First-principles data

crystal & symmetry & method & remark & result & expt. \\
\hline
MnHf8Te6 & Pmmn & r²SCAN+rVV10 & - & maximum atomic magnetic moment μ$_{max}$ 2.82 μ_B; μ_0M_s 0.00 T; unsigned degree of spin polarisation at E$_F$ 0.00 %; lowest energy among non-FM spin configurations, referenced to FM -4 meV per magnetic atom & - \\
CeMo6S8 & R-3 & r²SCAN+rVV10 & the magnetic order is undecided & maximum atomic magnetic moment μ$_{max}$ 0.90 μ_B; μ_0M_s 0.00 T; unsigned degree of spin polarisation at E$_F$ 0.00 %; lowest energy among non-FM spin configurations, referenced to FM -3 meV per magnetic atom & - \\
V$_6$Cu$_{11}$O$_{26}$ & P$\bar{1}$, triclinic & r²SCAN+U & - & maximum atomic magnetic moment μ$_{max}$ 0.66 μ_B; μ_0M_s 0.00 T; lowest energy among non-FM spin configurations, referenced to FM -19 meV per magnetic atom & - \\
Ga$_2$Sr$_5$ & C2/c, monoclinic & DFT (r2SCAN) & - & maximum atomic magnetic moment μ$_{max}$ 0.22 μ_B; μ_0M_s 0.00 T; unsigned degree of spin polarisation at E$_F$ 94 %; lowest energy among non-FM spin configurations, referenced to FM 15 meV per magnetic atom & - \\
CrVO3 & R3c & r²SCAN+U & the magnetic order is undecided & maximum atomic magnetic moment μ$_{max}$ 2.39 μ_B; μ_0M_s 0.00 T; lowest energy among non-FM spin configurations, referenced to FM -29 meV per magnetic atom & - \\
Fe4O5 & Cmcm & PBE0 & the magnetic order is undecided & maximum atomic magnetic moment μ$_{max}$ 3.87 μ_B; μ_0M_s 0.59 T; lowest energy among non-FM spin configurations, referenced to FM -62 meV per magnetic atom & - \\
Hf$_4$N$_3$ & R3m, rhombohedral & DFT (r2SCAN) & - & maximum atomic magnetic moment μ$_{max}$ 0.10 μ_B; μ_0M_s 0.09 T; unsigned degree of spin polarisation at E$_F$ 69 % & - \\
K6Li2MnW6O24·12H2O & R-3m & r²SCAN+U+rVV10 & the magnetic order is undecided & maximum atomic magnetic moment μ$_{max}$ 2.70 μ_B; μ_0M_s 0.04 T; lowest energy among non-FM spin configurations, referenced to FM 0.0 meV per magnetic atom & - \\
Fe4Zn5 & I4/mmm & DFT (r2SCAN) & - & maximum atomic magnetic moment μ$_{max}$ 2.80 μ_B; μ_0M_s 1.07 T; unsigned degree of spin polarisation at E$_F$ 30 %; lowest energy among non-FM spin configurations, referenced to FM 15 meV per magnetic atom & - \\
α-VSr$_2$O$_4$ & - & DFT (r2SCAN) & the magnetic order is undecided & maximum atomic magnetic moment μ$_{max}$ 0.79 μ_B; μ_0M_s 0.13 T; unsigned degree of spin polarisation at E$_F$ 99 %; lowest energy among non-FM spin configurations, referenced to FM 0.0 meV per magnetic atom & - \\
Th$_2$GeN$_2$ & I4/mmm, tetragonal & DFT (r2SCAN) & the magnetic order is undecided & maximum atomic magnetic moment μ$_{max}$ 0.39 μ_B; μ_0M_s 0.00 T; unsigned degree of spin polarisation at E$_F$ 0.00 %; lowest energy among non-FM spin configurations, referenced to FM 0.0 meV per magnetic atom & - \\
tetragonal iron chromite & - & r²SCAN+U & - & maximum atomic magnetic moment μ$_{max}$ 3.32 μ_B; μ_0M_s 0.31 T; lowest energy among non-FM spin configurations, referenced to FM -38 meV per magnetic atom & FeCr2O4 (spinel, Fd-3m): saturation moment per atom 0.11 μB \\
CrTmF$_6$ & Fm$\bar{3}$m, cubic & r²SCAN+U & 4f moments left out & maximum atomic magnetic moment μ$_{max}$ 2.41 μ_B; μ_0M_s 0.00 T; lowest energy among non-FM spin configurations, referenced to FM -1 meV per magnetic atom & - \\
AgBa$_2$O$_3$ & Immm, orthorhombic & DFT (r2SCAN) & - & maximum atomic magnetic moment μ$_{max}$ 0.13 μ_B; μ_0M_s 0.00 T; lowest energy among non-FM spin configurations, referenced to FM -8 meV per magnetic atom & - \\
WHfO$_4$ & P2/c, monoclinic & DFT (r2SCAN) & - & maximum atomic magnetic moment μ$_{max}$ 0.71 μ_B; μ_0M_s 0.00 T; lowest energy among non-FM spin configurations, referenced to FM -14 meV per magnetic atom & - \\
Fe$_2$LiI$_6$ & C2/c, monoclinic & DFT (r2SCAN) & - & maximum atomic magnetic moment μ$_{max}$ 3.60 μ_B; μ_0M_s 0.00 T; lowest energy among non-FM spin configurations, referenced to FM -10 meV per magnetic atom & - \\
Fe5Al6 & Immm & DFT (r2SCAN) & - & maximum atomic magnetic moment μ$_{max}$ 2.47 μ_B; μ_0M_s 0.00 T; unsigned degree of spin polarisation at E$_F$ 0.00 %; lowest energy among non-FM spin configurations, referenced to FM -17.2 meV per magnetic atom & - \\
CuC$_2$H$_3$PO$_3$·H$_2$O & P2$_1$/c, monoclinic & r²SCAN+U+rVV10 & the magnetic order is undecided & maximum atomic magnetic moment μ$_{max}$ 0.71 μ_B; μ_0M_s 0.00 T; lowest energy among non-FM spin configurations, referenced to FM 0.0 meV per magnetic atom & - \\
Ni$_8$Fe & I4/mmm, tetragonal & DFT (r2SCAN) & - & maximum atomic magnetic moment μ$_{max}$ 3.11 μ_B; μ_0M_s 1.05 T; unsigned degree of spin polarisation at E$_F$ 57.9 %; lowest energy among non-FM spin configurations, referenced to FM 57 meV per magnetic atom & - \\
La2TcN3 & Immm & DFT (r2SCAN) & - & maximum atomic magnetic moment μ$_{max}$ 0.69 μ_B; μ_0M_s 0.00 T; unsigned degree of spin polarisation at E$_F$ 0.00 %; lowest energy among non-FM spin configurations, referenced to FM -32 meV per magnetic atom & - \\
CrMnNaF$_6$ & P321, trigonal & r²SCAN+U & the magnetic order is undecided & maximum atomic magnetic moment μ$_{max}$ 4.25 μ_B; μ_0M_s 0.60 T; lowest energy among non-FM spin configurations, referenced to FM -1 meV per magnetic atom & CrMnNaF6 (phase not stated): saturation moment per atom 0.67 μB (4.2 K) \\
Mn3Ni5 & Cmmm & r²SCAN+rVV10 & - & maximum atomic magnetic moment μ$_{max}$ 3.54 μ_B; μ_0M_s 0.76 T; unsigned degree of spin polarisation at E$_F$ 52 %; lowest energy among non-FM spin configurations, referenced to FM -31 meV per magnetic atom & - \\
triclinic Ag1 F6 Mn1 & P$\bar{1}$ & hybrid DFT (HSE06) & the magnetic order is undecided & maximum atomic magnetic moment μ$_{max}$ 2.46 μ_B; μ_0M_s 0.21 T; lowest energy among non-FM spin configurations, referenced to FM -3 meV per magnetic atom & - \\
HfCr2 & Fd-3m & DFT (r2SCAN) & - & maximum atomic magnetic moment μ$_{max}$ 2.10 μ_B; μ_0M_s 0.00 T; unsigned degree of spin polarisation at E$_F$ 0.00 %; lowest energy among non-FM spin configurations, referenced to FM -16 meV per magnetic atom & - \\